{"compound": "hexagonal Fe3Hf2Si", "space_group": "#194", "method": "r2SCAN", "average energy of a set of vacancies [eV]": 2.99}